Calculated properties

Q: What does r2SCAN+rVV10 give for Sr3Ga2Sb4 (strontium gallium antimonide) in C2/c?
A: The K0 is 39 GPa.